- V (Im-3m): r2SCAN + Boltzmann transport with electron-phonon scattering (remark: the mean free path is too short for Boltzmann transport to be reliable) intrinsic (phonon-limited) resistivity ρ at 295 K 29.5 uOhm cm, electron mean free path at 295 K, ρλ/ρ_ph 1.19 nm
- polar Pca2₁ phase of HfO2 with 3.12 cat.% Ba and compensating vacancies on 1.56% of O sites, epitaxial constraint: polar phase (001), biaxial strain -2%, orientation of lowest energy for this phase, 1 SQS, Hf31BaO63: r2SCAN+rVV10 (remark: not checked against measurements) shortest edge length of the pseudo-cubic unit cell 4.919 Å, median of the three pseudocubic lattice parameters 5.148 Å, longest edge of the pseudocubic cell 5.270 Å
- reaction Ru(C2H5)Cp(CO)2* → Ru(C2H5)Cp(CO)* + CO* on Ru(10-15): optB88-vdW//rev-vdW-DF2 (remark: this method puts whole depositions too far uphill) reaction energy at infinite separation of the adsorbed species -1.61 eV
- clean (0001) facet of α-phase Al2O3, ordered monolayer of the alcohol C10H5F17O (R-OH → RO* + H*, R = 1H,1H,2H,2H-perfluorodecyl, H* on a surface anion), 2.04 molecules/nm², 2 per cell: BEEF-vdW on rev-vdW-DF2 geometries (remark: this kind of calculation missed its lab check; such changes were mostly too negative; a surface atom has sunk, which raises the work function, and another form may be as low) work function shift relative to the uncoated surface, from the vacuum potential step in the absence of band bending 0.26 eV
- cyclo[CH2CH2CH2CH2CHCH] adsorbate on tetragonal MoSi2(112) with Si termination: r2SCAN+rVV10//rev-vdW-DF2 (remark: the same calculation in rev-vdW-DF2 missed its lab check on binding energies) G_ads (harmonic), 10 Pa, 200 °C -0.07 eV, G_ads (harmonic), 10 Pa, 300 °C 0.21 eV, G_ads (harmonic), 10 Pa, 400 °C 0.49 eV
- gas-phase reaction ZrH4 → ZrH3 + H: PBE0-D3(BJ) (remark: not checked against measurements) BDE_298 291.1 kJ/mol, reaction entropy at 298 K and 1 bar 127 J/(mol K)
- HfSiO4 (I41/amd), As on Hf's site: DD-RSH-CAM (remark: this method missed its lab check) (1-/2-) CTL above the VBM 7.21 eV, (1-/2-) CTL below the CBM 1.66 eV, (2-/3-) CTL above the VBM 7.74 eV, (2-/3-) CTL below the CBM 1.12 eV
- gas-phase reaction Ga(NH2)(NMe2)2 → Ga(NMe2)2 + NH2: a collision-limit estimate on PBE0-D3(BJ) (remark: not checked against measurements) upper-limit estimate of log10(k_∞ / s⁻¹) at T = 200 °C -20.8, upper-limit estimate of log10(k_∞ / s⁻¹) at T = 300 °C -14.0, upper-limit estimate of log10(k_∞ / s⁻¹) at T = 400 °C -9.2
- gaseous AlMeCl⁻, singlet, anion of: chloro(methyl)aluminium: ωB97X-D3(BJ) zero-point energy correction 0.957 eV, lowest vibrational frequency in the harmonic approximation 102 cm-1, largest harmonic wavenumber 3080 cm-1
- ScAl7N8 (Cm), interstitial Ni, an ordered alloy: G0W0@r2SCAN + r2SCAN relaxation energies (remark: a lower state may be missing; less sure for a partly filled d or f shell; the host's gap may be too narrow; not converged with the cell's size; not checked against measurements) (1+/0) CTL above the VBM 3.37 eV
- the reaction C2H2* → 2 CH* on Mo(111): harmonic transition-state theory on RPBE//rev-vdW-DF2 (remark: the saddle has no imaginary mode on a rigid slab) log10 k_f(200 °C) in s⁻¹ 4.6, log10 k_f(300 °C) in s⁻¹ 6.2, log10 k_f(400 °C) in s⁻¹ 7.3, log10 of the reverse reaction rate per site in s⁻¹ at unit coverages and 300 °C 6.1, base-10 logarithm of the reactive sticking coefficient at 300 °C 0.0
- amorphous InGaZnO4, H atom (neighbours In at 1.85 Å (which has 4 O), In at 1.97 Å (4 O); nearest O at 2.65 and 2.74 Å) at an O vacancy holding two H (charge +2; as one H on metal and a hydroxyl; the missing O was bonded to 2 In and 1 Zn; nearest metals In at 2.0 Å, In at 2.3 Å, Zn at 2.7 Å, Ga at 3.4 Å and Ga at 3.6 Å): r²SCAN (remark: such values missed their lab check, which had only other elements; a learned potential made the glass; the structure isn't a minimum in HSE06) ²H quadrupolar coupling constant (C_Q) 0.045 MHz, EFG asymmetry parameter η 0.61
- single gas-phase pair of neutral Mg and Bi atoms, lowest-energy electronic state found: scalar-relativistic r2SCAN highest occupied orbital eigenvalue ε_H at 1.2 Å -5.70 eV, highest occupied orbital eigenvalue ε_H at 1.3 Å -5.51 eV, highest occupied orbital eigenvalue ε_H at 1.4 Å -5.34 eV, highest occupied orbital eigenvalue ε_H at 1.5 Å -5.37 eV, highest occupied orbital eigenvalue ε_H at 1.6 Å -5.19 eV, highest occupied orbital eigenvalue ε_H at 1.8 Å -4.82 eV
- monoclinic HfO2, Co interstitial defect: DD-RSH-CAM (remark: a lower state may be missing; less sure for a partly filled d or f shell; this method missed its lab check) (3+/2+) CTL above the VBM 1.32 eV, (3+/2+) CTL below the CBM 5.47 eV, (2+/1+) CTL above the VBM 4.32 eV, (2+/1+) CTL below the CBM 2.46 eV
- amorphous In-Ga-Zn oxide (In:Ga:Zn = 2:1:1), Ga atom (with a share of the trapped electrons; neighbours O at 1.88, 1.92 and 1.98 Å; nearest metal In at 2.69 Å; 1.51 Å from the defect) at an O vacancy (charge 0; the missing O was bonded to 1 In, 1 Ga and 1 Zn; nearest metals Ga at 1.5 Å, In at 1.9 Å, Zn at 2.5 Å, Ga at 3.4 Å and Zn at 3.5 Å): r²SCAN (remark: such values missed their lab check; a learned potential made the glass) ⁷¹Ga NMR quadrupolar coupling parameter C_Q -20.6 MHz, EFG asymmetry parameter η 0.88
- amorphous indium gallium zinc oxide with an atomic ratio of In:Ga:Zn = 2:3:1, O atom (neighbours In at 2.04 Å (which has 5 O), In at 2.08 Å (6 O), In at 2.11 Å (6 O); 2.63 Å from the defect) at interstitial H (charge -1; as H on metal; nearest metals In at 1.8 Å, In at 2.1 Å, Ga at 2.9 Å, In at 3.0 Å and Ga at 3.4 Å): LAK on r2SCAN geometries (remark: such values missed their lab check; a learned potential made the glass; usually not the lowest form at this charge) C_Q (e²qQ/h) of ¹⁷O 3.92 MHz, EFG asymmetry parameter η 0.51
- gas-phase dissociation Ru(EtCp)Me⁺ → RuMe + EtCp⁺: ωB97M-V//ωB97X-D3(BJ) (remark: not checked against measurements; a ground state's spin is unsure) dissociation energy D_0 5.07 eV
- Al(N(CH3)2)(acac) adsorbed on Al/Rh-terminated RhAl(110), acac: acetylacetonate: r2SCAN+rVV10//rev-vdW-DF2 (remark: the same calculation in rev-vdW-DF2 missed its lab check) formation energy with Al(s), CH4(g), H2O(g), NH3(g) and H2(g) as reference species 3.41 eV
- TiBr4(ads) on Al3Ti(110) with Al termination: r2SCAN+rVV10//rev-vdW-DF2 (remark: the same calculation in rev-vdW-DF2 missed its lab check on binding energies; may include the slab's own magnetism; the program warned about an electronic state) G_ads (harmonic), 10 Pa, 200 °C -1.11 eV, G_ads (harmonic), 10 Pa, 300 °C -0.84 eV, G_ads (harmonic), 10 Pa, 400 °C -0.57 eV
- amorphous indium gallium zinc oxide with an atomic ratio of In:Ga:Zn = 10:1:1, O atom (bonded to 3 In and 1 Ga; 3.52 Å from the defect) at an O vacancy (charge +2; the missing O was bonded to 3 In and 1 Zn; nearest metals Zn at 2.1 Å, In at 2.2 Å, In at 2.3 Å, In at 2.3 Å and Ga at 3.4 Å): r²SCAN (remark: such values missed their lab check; a learned potential made the glass) C_Q (e²qQ/h) of ¹⁷O -2.66 MHz, EFG asymmetry parameter η 0.38
- bare CoSi2(111) slab whose topmost trilayer is Si–Co–Si, surface Si atom (bonded to 3 Co and 3 Si, and to N of the adsorbate; level with the adsorbate-free surface's top heavy atom) beside intact adsorbed HNEt2, areal coverage of 0.91 per square nanometer: PBEsol ΔSCF on r2SCAN+rVV10 geometries (remark: its lab check passed, but had no case like this) Si 2p3/2 binding energy (referenced to the Fermi level, calibrated to one measured line) 99.62 eV, Si 2p3/2 binding energy shift relative to the substrate peak 0.04 eV
- gas-phase reaction BCl2(hmds) → BCl2 + hmds, hmds: bis(trimethylsilyl)amido: a collision-limit estimate on r2SCAN-D4//PBE0-D3(BJ) (remark: not checked against measurements) upper-limit estimate of log10(k_∞ / s⁻¹) at T = 200 °C -34.8, upper-limit estimate of log10(k_∞ / s⁻¹) at T = 300 °C -25.1, upper-limit estimate of log10(k_∞ / s⁻¹) at T = 400 °C -18.2
- SiO2 over Si3N4 (model #2), Si atom (bonded to 4 N at 1.67 to 1.72 Å; 1.7 Å into the amorphous Si3N4 from the interface) in a stack: HSE (remark: one small model of the interface) ground-state intrinsic atomic orbital (IAO) charge on the silicon atom 1.50 e
- an isolated pair of neutral Li and Sc atoms, lowest electronic state found, head-on collision, by centre-of-mass energy: scalar-relativistic CCSD(T) (remark: not checked against measurements) turning-point distance for a collision energy of 1 eV 1.929 Å, turning-point distance for a collision energy of 3 eV 1.549 Å, turning-point distance for a collision energy of 10 eV 1.189 Å, turning-point distance for a collision energy of 30 eV 0.925 Å, turning-point distance for a collision energy of 100 eV 0.635 Å, turning-point distance for a collision energy of 300 eV 0.4194 Å
- gaseous MoMeCl5⁻, doublet, anion of: pentachloro(methyl)molybdenum: ωB97X-D3(BJ) net Hirshfeld charge on the Mo atom 0.59 e, sum of Hirshfeld atomic charges over the CH3 ligand -0.19 e, least positive chlorine partial atomic charge (Hirshfeld) -0.36 e, most positive chlorine Hirshfeld atomic charge -0.23 e, Hirshfeld N_α − N_β for the Mo atom 0.87, net Hirshfeld spin population (α − β) on Me -0.04
- elementary step SiF2I2* → SiF2I* + I* over the silicon-terminated (021) facet of C49-phase TiSi2 (axis convention a < c < b): RPBE//rev-vdW-DF2 (remark: the reactant is unbound in this method, so this means little) intrinsic activation energy of the surface step, from the adsorbed reactant 0.41 eV
- intermediate in the aqueous cleavage of the Si-C bond of Si(OSiH3)3-CH3 (a cluster model of a low-k organosilicate) by OH⁻ with N(CH3)4⁺, 3 further explicit waters, etchant at 1 mol/L, its parts already together, associative path; at this point: adduct: B3LYP-D4/C-PCM d(Si–C) for the bond to the leaving group 1.878 Å
- amorphous indium gallium zinc oxide with an atomic ratio of In:Ga:Zn = 3:1:1, O atom (bonded to 3 In; 3.95 Å from the defect) at interstitial H (charge +1; as a hydroxyl; nearest metals In at 2.4 Å, In at 2.5 Å, In at 2.6 Å, Ga at 3.1 Å and In at 3.1 Å): r²SCAN (remark: such values missed their lab check; a learned potential made the glass) C_Q (e²qQ/h) of ¹⁷O 4.32 MHz, EFG asymmetry parameter η 0.58
- elementary step NbI5* + SiI3* → NbI4* + SiI4* on Si-terminated NbSi2(10-12): rev-vdW-DF2 (remark: close to its periodic image, so may depend on the cell's size; further bonds break past the saddle) niobium-iodine distance in the activated complex (bond being broken) 3.06 Å, I···Si distance in the TS geometry (bond making) 3.31 Å, magnitude of the imaginary frequency at the transition state in the rigid-slab approximation 105 cm-1, Q_ads^TS (Bader, net) -1.00 e, ZPVE correction to the forward barrier height -0.01 eV
- the gas-phase reaction BCl2(OiPr) → BHCl2 + Me2CO: r2SCAN-D4//PBE0-D3(BJ) (remark: not checked against measurements) reaction enthalpy ΔH_r at T = 298 K 188.0 kJ/mol
- hydroxylated MgO(111), with 13.1 bridging OH per nm², band of the symmetric Mo-O stretch of O bonded to Mo (one mode per cell) at the reacting site after the step O-H* + MoO2Cl2 → O-MoO2Cl* + HCl, cell area 0.9 nm²: r2SCAN+rVV10 (remark: not checked against measurements; the product may have lower forms) surface-normal component of the infrared intensity per cell 20 km/mol
- wurtzite AlN (P6_3mc), H interstitial defect paired with a N interstitial, charge -1, spin 1/2, about Cs symmetry, nucleus: Al with 5 N at 1.93 to 2.00 Å, 1.93 Å from the atom with the most spin: HSE (remark: this charge is never the stable one; the isotropic part lacks core polarization) a_iso(²⁷Al) -5.24 MHz, axial hyperfine coupling constant b of ²⁷Al with A∥ = a + 2b 5.48 MHz